Calculated properties

r2SCAN, against HSE06's band edges run on O6 Sn1 Ti2 (#136), vacancy on the O sublattice finished: oxygen-vacancy donor ionization energy (E_C − E_D) = 0.78 eV, trap depth of the deepest defect level, relative to the nearest band edge = 0.78 eV